Calculated properties

- GaP(110) surface, 9.7 Å thin film: HSE06@PBE calculated band gap 1.7 eV; vs experiment: bulk GaP (cubic, F-43m): band gap = 2.26 eV (300 K)
- MgGeBr6 (R3): PBE+D3(BJ) calculated band gap 1.4 eV